Computed values

| Formula | Symmetry | Theory | Remark | Formation energy referenced to the R3m phases of CuInTe2 and AgInTe2 [meV/atom] |
|---|---|---|---|---|
| CuAgIn2Te4 | Pm | SG4 | doubtful: it includes the strain energy of another functional's geometry | 0.281 |